Simulation summary

r²SCAN+rVV10 run on HgBe3I6 in R-3 finished: heat of formation = -0.5 eV atom⁻¹
RPBE run on orthorhombic Ga8Al7Ge2SiAs14 in No. 42, (100) facet finished: non-dissociative NH3 adsorption energy with the RPBE functional = -1.08 eV
r²SCAN run on trigonal TiAuB in No. 164 finished: magnetization M = 0.0 μB per atom
r²SCAN+rVV10 run on Ag2SiTeO6 in R3, (2-1-16) surface finished: γ_surf = 0.9 J/m²
PBEsol run on monoclinic La5Se2S5 in No. 12 finished: heat of formation = -2.1 eV atom⁻¹
the study of adsorption in HSE06 (starting from r²SCAN's structures) run on triclinic MgNiTi3SnO10 in No. 2, (02-1) facet finished: HSE06 adsorption energy of OH = 1.72 eV
PBEsol run on Pd4In3Ge in R3 finished: magnetization M = 0.0 μB per atom
r²SCAN run on trigonal Tl2Zr6N5 in No. 164 finished: density = 8.78 g/cm³, ΔE vs. competing phases = 150 meV/atom, E_coh = 6.18 eV atom⁻¹, density of states at the Fermi level = 0.40 per eV per atom